DFT results

ωB97M-V//r2SCAN+rVV10 run on F-covered monoclinic ZrO₂(1̄11), 18.0 F atoms/nm², reaction Zr(py)* + 4 F* → Zr vacancy + ZrF4(py)(g) (py = pyridine) at a top Zr atom (originally bonded to already come out onto the surface, 6.4 Å from its site, and has 6 F), 1.33 nm² cell of a rebuilt version of the surface (remark: not checked against measurements; includes a rearrangement of the surface; the surface has many rebuilt forms, and lower ones may exist; the surface is metastable, as it has a lower form) finished: desorption energy (E_des) of the etch product = 3.23 eV
r2SCAN run on amorphous InGaZnO₄, O atom (bonded to 1 In, 1 Ga and 1 Zn; 2.70 Å from the defect) at an O vacancy holding one H (charge +1; as H on metal; the missing O was bonded to 1 In, 2 Ga and 1 Zn; nearest metals Ga at 1.8 Å, Zn at 2.1 Å, In at 2.3 Å, Ga at 2.3 Å and Ga at 3.4 Å) (remark: such values missed their lab check; a learned potential made the glass; the sign means little, as η is near 1) finished: ¹⁷O quadrupolar coupling constant C_Q = 4.12 MHz, η (EFG) = 0.90
RPBE//rev-vdW-DF2 run on Al(C₂H₅)₃* → Al(C₂H₅)₂* + C₂H₅* on Al-terminated γ-TiAl(110) (remark: it probably has a faster way to split; a reactant or product has no intact minimum; the reactant is unbound in this method, so this means little) finished: activation barrier relative to the adsorbed reactant = 0.01 eV
r2SCAN on r2SCAN+rVV10 geometries run on B/P co-doped amorphous silica (3 B and 2 P per 14 Si, Si₂₈B₆P₄O₇₅ supercell), reaction P=O + NH3 → P(NH2)-OH of one molecule with one P=O bond, at a 1.45 Å bond chosen as representative, where the P under attack has four O neighbors at 1.45, 1.56, 1.56 and 1.58 Å and the O of the double bond is bonded to 1 P (remark: the same calculation in r2SCAN+rVV10 missed its lab check on reaction energies; the glass is a bond-switching model) finished: reaction energy relative to the gas-phase molecule and the pristine glass (negative = exothermic) = 0.95 eV